Computed values

We ran MACE-MPA-0+D3(BJ) (machine-learned potential) on SiS2 in P42/nmc (on the lattice of GeS2) and found that its C33 is 11.07 GPa and its ν_VRH is 0.188. When IrNiSi4 in R-3m, #166 is calculated with r2SCAN, the near-Fermi-level density of states (DOS, window half-width ≈ 0.2 eV) is 0.184 states/eV per atom. We ran PBEsol on InGa4N5 in Cm, #8 and found that its reciprocal of the direction-averaged inverse hole effective mass is 0.302 mₑ. When LaLuCu2O6 in R32 is calculated with SevenNet-l3i5 (machine-learned potential), the heat of formation is -1.97 eV per atom. When BeCdHg4Zn2Te8 in Cm (at 1 GPa) is calculated with r2SCAN, the unit-cell parameter a is 30.35 Å, the unit cell dimension b is 4.428 Å, the c-axis length is 7.695 Å, the density is 6.889 g/cm3, the nearest-neighbor distance averaged over all atoms is 2.679 Å and the smallest first-neighbour distance of tellurium is 2.458 Å. We ran SG4 on In4AlN4As in R3m, #160 (-2.4% uniaxial strain along [0001]) and found that its mean atomic volume is 16.2 Å³/atom. When Ga2AlN3 in Cm, #8 (Cm order with 44% unlike pairs) is calculated with r2SCAN, the heat of formation is -1.01 eV per atom. We ran r2SCAN on HfTiRh6In4 in Amm2, #38 (-1% biaxial strain in the (001) plane) and found that its mean atomic volume is 16.2 Å³/atom. We ran PBEsol on Sc2NaInSe4 in P2/m and found that its mean atomic volume is 23.5 Å³/atom. When Sr3LaRuZnO8 in Amm2, #38 is calculated with HSE06, the computed E_gap is 2.41 eV. We ran r2SCAN on Nb2Co3Al3 in P4mm, #99 and found that its mean atomic volume is 13.6 Å³/atom. We ran LDA+U on ZrGeO4 in Cm, #8 and found that its effective mass of electrons is 0.60 mₑ. We ran r2SCAN on Pd4CoNiIn6 in I4/mmm, #139 and found that its mean atomic volume is 16.8 Å³/atom. We ran MS0 on Mg5SnS4Te2 in P3m1, #156 and found that its effective mass of electrons is 1.08 mₑ. We ran HSE06+D3 on Ga5Al3Te3Se5 in P3m1, #156 and found that its computed E_gap is 1.24 eV. When K3Ag3SbAs in R3m, #160 (at 4.5 GPa) is calculated with GW (G0W0@HSE06), the photon energy at which the absorption coefficient reaches 10 μm⁻¹ is 2.207 eV, the optical reflectivity at a wavelength of 589 nm is 33.04 %, the index of refraction at 589 nm is 3.666, the extinction coefficient at 589 nm is 0.356, the index of refraction at 193 nm is 1.259 and the extinction coefficient at 193 nm is 1.552. We ran PBEsol on Mn5C3 in I4/mcm, #140 (remark: without LO-TO splitting) and found that its top zone-centre optical mode is 769 cm^-1. We ran HSE06 on scheelite-type BaWO4 (-1.2% uniaxial strain along [001]) and found that its computed E_gap is 6.33 eV. When LuScMn4C4 in F222, #22 (+2.4% biaxial strain in the (001) plane) is calculated with PET-MAD-S 1.6 (machine-learned potential), the strain-induced change in total energy is 12.03 meV atom⁻¹ and the average in-plane normal stress (+ tensile, − compressive) is 7.541 GPa. We ran r2SCAN on Zr10Cu4InGa in Cmmm, #65 (at 10 GPa) and found that its longest Ga bond length in the first coordination shell is 3.023 Å and its relative volume change is -7.643 %. We ran PBEsol on W2RuCo5 in Amm2, #38 (-3% uniaxial strain along [010]) and found that its mean atomic volume is 11.5 Å³/atom. We ran MGGAC on Pb5SSe4 in Immm, #71 (remark: doubtful) and found that its reciprocal of the direction-averaged inverse hole effective mass is 0.152 mₑ. We ran HSE06 on RbMg4PAs2 in P4/mmm, #123 and found that its computed minimum direct band gap is 2.048 eV and its reciprocal of the direction-averaged inverse hole effective mass is 0.703 mₑ. We ran optB88-vdW on cubic perovskite BaNbO3 in Pm-3m (at 12 GPa) and found that its near-Fermi-level density of states (DOS, window half-width ≈ 0.2 eV) is 0.237 states/eV per atom.